NaBiF2Br2 (P4mm) (-1% biaxial strain parallel to (001)) was studied in SevenNet-l3i5 (machine-learned potential), where its mean atomic volume equals 19.7 A^3/atom.
Within DFT (PBEsol), Pb6SiC5 (Cm) is found to have a mean density of states in a window of roughly ±0.4 eV centred on EF of 0.338 states/eV per atom.
Zn4S2SeTe (Pmm2) was studied in DFT (PBE) (remark: doubtful), where its hole effective mass (harmonic mean over directions) equals 0.289 m_0.
Within r2SCAN meta-GGA, MgZnSi2As4 (I-4) ([110] axis strained uniaxially by -1.2%) (remark: doubtful) is found to have a CBM effective mass of 0.31 m_0.